PBE predicts that Pb2SeTe (P4/mmm) has a softest optical mode frequency at q = 0 (negative if unstable) of -46.31 cm-1.

r²SCAN+D3(BJ) predicts that sulfur (P3121) has a softest optical mode frequency at q = 0 (negative if unstable) of 117.0 cm-1.

PBEsol gives Pb2SSe (R-3m) a softest optical mode frequency at q = 0 (negative if unstable) of 59.29 cm-1.

PET-OMAD-S (machine-learned potential) gives LaYPt4Si4 (Cmmm) a softest optical mode frequency at q = 0 (negative if unstable) of 49.61 cm-1.

PET-MAD-S 1.6 (machine-learned potential) gives Ti2TaVSi8 (C222) a softest optical mode frequency at q = 0 (negative if unstable) of 167.5 cm-1.

rev-vdW-DF2 gives gallium selenide (C2/m) a softest optical mode frequency at q = 0 (negative if unstable) of 93.85 cm-1.

GFN1-xTB (tight binding) predicts that Ga3AlAs4 (P3m1) has a softest optical mode frequency at q = 0 (negative if unstable) of 39.40 cm-1.

PBEsol predicts that Pd3Ag (I4/mmm) has a softest optical mode frequency at q = 0 (negative if unstable) of 138.1 cm-1.

PBEsol predicts that Ba3BPO3 (P63/mmc) (+2% (0001) biaxial strain, out-of-plane dimension fixed) has a softest optical mode frequency at q = 0 (negative if unstable) of 42.83 cm-1, a one-third of the trace of the high-frequency dielectric tensor of 5.237 and a long-wavelength index of refraction (isotropic average) of 2.288.

LDA gives AuGaCl4 (Cmmm) a softest optical mode frequency at q = 0 (negative if unstable) of -62.33 cm-1.

PBE gives a 2D slab of SbTe2 a softest optical mode frequency at q = 0 (negative if unstable) of 88.38 cm-1.

EAM (force field) gives Fe4Co3Pt (Cmmm) a softest optical mode frequency at q = 0 (negative if unstable) of 110.2 cm-1.

r2SCAN gives MgScSe2I (I-4m2) (P = 4.5 GPa) a softest optical mode frequency at q = 0 (negative if unstable) of 31.50 cm-1.

PBEsol predicts that strontium diazenide (I4/mmm) has a softest optical mode frequency at q = 0 (negative if unstable) of 245.3 cm-1.

PBE predicts that a 2D slab of gallium trichloride has a softest optical mode frequency at q = 0 (negative if unstable) of 93.37 cm-1.

MACE-MPA-0 (machine-learned potential) gives RhAl4 (R-3m) a softest optical mode frequency at q = 0 (negative if unstable) of 74.77 cm-1.